Computed values

compound & method & remark & result \\
\hline
tetragonal SnO$_2$ (101) covered by orthorhombic Cu$_2$GeTe$_3$ (121) & r2SCAN+rVV10 & this method failed a lab check: work of separation & work of separation (WoS) 0.96 J/m2 \\
Au (111)/AlF$_3$ (01$\bar{1}$2) stack & r2SCAN+rVV10 & - & interfacial distance 2.56 angstrom \\
monolayer HfS2 on HfN(100) & r2SCAN+rVV10 with HSE06 band edges & this method failed a lab check: a barrier's change between two contacts, against spectra & n-SBH 0.22 eV; p-SBH 1.833 eV \\
vertical GeS/GaSe heterostructure of monolayers & r2SCAN+rVV10 with HSE06 band edges & this method failed a lab check: barrier for holes & VBO (bottom layer − the top layer) -0.881 eV \\
vertical MoS$_2$/PdSe$_2$ heterostructure of monolayers & r2SCAN+rVV10 & - & binding energy between the layers 15.87 meV/Å²; interlayer distance 3.293 angstrom; interfacial dipole 0.055 eV \\
a-SiO$_2$/largely crystalline HfO$_2$ stack with a dipole layer of TbO_x & DFT (r2SCAN) & a learned potential made the glass & Vth change -0.387 V; added stack thickness Δt 2.628 angstrom; ΔE per cation vs. crystalline oxide -0.078 eV \\
rhombohedral TlSbTe$_2$ (10$\bar{1}$1) covered by anti-bixbyite Mg$_3$P$_2$ (110) & r2SCAN+rVV10 & - & work of separation (WoS) 0.63 J/m2; shortest interatomic distance across the interface 2.52 angstrom; interfacial dipole -0.12 eV \\
W–InGaAs$_2$ (110) interface & DFT (r2SCAN) & - & interfacial energy 1.83 J/m2 \\
orthorhombic Si$_2$N$_2$O (010)/SiO$_2$ (101) (P4$_1$2$_1$2) heterojunction & r2SCAN+rVV10 with HSE06 band edges & - & VBO (film − the substrate) 1.66 eV; CBO (film − the substrate) 0.76 eV \\
Ir$_2$Si–Si (100) interface, with N segregated at the interface & DFT (r2SCAN) & - & interfacial energy -0.13 J/m2 \\
Fm-3m ScB12(110) on Fm-3m Rb2SnCl6(110) & r2SCAN+rVV10 with HSE06 band edges & this method failed a lab check: a barrier's change between two metals on one substrate & n-SBH 0.49 eV; p-SBH 3.28 eV \\
interface of Cd$_{0.4375}$Hg$_{0.5625}$Se with MgTe$_{0.3125}$Se$_{0.6875}$ grown on CdSe(001) & HSE06 + SOC & - & CBO (second layer − the first layer) 1.992 eV; VBO (first layer − the second layer) 0.449 eV; calculated E$_g$(first layer) 0.403 eV; calculated E$_g$(second layer) 2.843 eV \\
tetragonal WB (112) covered by B2 VTc (110) & r2SCAN+rVV10 & - & work of separation (WoS) 5.51 J/m2; shortest interatomic distance across the interface 2.19 angstrom; Φ(film) − Φ(substrate) -0.07 eV \\
interface of PbTi0.75Zr0.25O3 with Ag0.5Na0.5TaO3 grown on PbTi0.75Zr0.25O3(001) & a dielectric-dependent hybrid + SOC & this method failed a lab check: barrier for electrons & CBO (second layer − the first layer) 0.423 eV \\
RuAl (110)/polar orthorhombic hafnia-type ZrO$_2$ (210) stack & r2SCAN+rVV10 & this method failed a lab check: a work of adhesion's change between two substrates & interfacial cleavage energy 1.48 J/m2; W$_{ad}$ (capped at 2γ_metal) 1.48 J/m2; angle of contact 117 ° \\
amorphous Mg0.7Hf0.3O1.3 on SiGe & r2SCAN with hybrid band edges & a learned potential made the glass; this method failed its lab check & CBO (insulator − the semiconductor) 1.833 eV; VBO (semiconductor − the insulator) 3.284 eV \\